First-principles data

crystal; symmetry; system; method; remark; result
BaSrSb; I4/mmm; (101) slab; r2SCAN+rVV10; -; electron work function 2.28 eV
Nb-doped WS2 (10^20.6 cm⁻³) grown at 1100 °C with an anion share of 0.8; -; -; VASP (PBEsol); -; "log₁₀ of the valence-band hole concentration in cm⁻³ 20.60; acceptor ionization energy 0.110 eV; supersaturation expressed as a chemical potential difference -0.258 eV"
Ca3GeO5; Pmn21; -; DFT-r2SCAN; -; magnetization M 0.00 μ_B/atom
Zr4Cu7Al4; I-42m; -; DFT-r2SCAN; -; mean atomic volume 15.5 Å³/atom
Ir2BeSi; Fm-3m; (110) surface; DFT-PBE; -; surface energy γ 1.46 J/m^2
BaIrB; P63/mmc; -; DFT-r2SCAN; -; mean atomic volume 20.0 Å³/atom
Ca3Pb2Bi2O12; R-3; (0001) slab; DFT-r2SCAN; -; "E_vac − E_VBM (semilocal DFT) 7.73 eV; electron affinity at the semilocal level 5.99 eV"
Tl2TeI6; P21/c; -; r2SCAN+rVV10; -; magnetization M 0.00 μ_B/atom
SrSiF6; R-3; -; DFT-r2SCAN; -; computed electronic band gap 8.49 eV
Ag2SbTeO7; Imma; compare: mixture; BEEF-vdW against the same mixture; -; BEEF-vdW energy relative to the mixture of competing phases 70 meV per atom
Rb2AgSbCl6; R-3; -; r2SCAN+rVV10; -; "ρ 3.53 g/cm³; formation energy ΔEcp relative to the most competing phases 9 meV per atom; atomization energy per atom 3.08 eV/atom"
sodium-doped CuBr with a dopant concentration of 10^16 cm⁻³, grown at 190 °C with anion share 0.7 and a hydrogen partial pressure of 10^0 bar; -; -; VASP (PBEsol with hybrid band edges); hydrogen from H2 or its compound with the anion, whichever gives it the lower chemical potential; "log₁₀ of the valence-band hole concentration in cm⁻³ 15.11; acceptor ionization energy 0.238 eV; base-10 logarithm of the compensating charge per cubic centimeter 19.24; log₁₀ of the solute saturation concentration in cm⁻³ 17.75; supersaturation expressed as a chemical potential difference -0.161 eV"